First-principles data

compound  system  method  remark  phonon frequency (below which 50% of the heat is carried) [THz]  phonon mean free path (below which 50% of the heat is carried) [nm]
4H-carborundum  Ti_{Si} defect, 4H structure, k site of the Si sublattice, charge state 0, n_def = 1e20 cm⁻³, T = 300 K, BTE-RTA  PBEsol (partly with r2SCAN force constants) + T-matrix and Boltzmann transport  the same calculation in r2SCAN missed its lab check; from a small supercell, whose images affect the defect strongly  3.3  970